gas-phase dissociative electron attachment e⁻ + SiCl2(OiPr) → SiCl(OiPr)⁻ + Cl
functional: PBE0-D3(BJ)//ωB97X-D3(BJ)
remark: not checked against measurements
thermochemical threshold energy at 0 K: 2.31 eV

gas-phase Fe(CO)2(PH3)⁺ production via e⁻ + Fe(CO)3(PH3) → Fe(CO)2(PH3)⁺ + CO + 2e⁻
functional: PBE0-D3(BJ)//ωB97X-D3(BJ)
remark: not checked against measurements; a ground state's spin is unsure
thermochemical threshold energy at 0 K: 7.84 eV

gas-phase dissociative electron attachment e⁻ + OEt → HCHO + CH3⁻, parent molecule: ethoxyl radical
functional: ωB97M-V//ωB97X-D3(BJ)
remark: not checked against measurements; a structure keeps a stray imaginary mode
thermochemical threshold energy at 0 K: 0.56 eV

gas-phase electron-impact reaction e + As(SiH3)2 → As(SiH3)⁺ + SiH3 + 2e with rearrangement of the cation
functional: CCSD(T)//ωB97X-D3(BJ)
remark: not checked against measurements
thermochemical threshold energy at 0 K: 10.96 eV